DFT results

- In1 Mg1 Pd1 Sc1 (#216): DFT (r2SCAN) cell volume per atom 19.1 Å³ per atom
- Co1 Hf1 La2 (#62): DFT (r2SCAN) avg. Bader vol. (La) 26.3 Å³, avg. Bader vol. (Hf) 28.1 Å³, avg. Bader vol. (Co) 23.4 Å³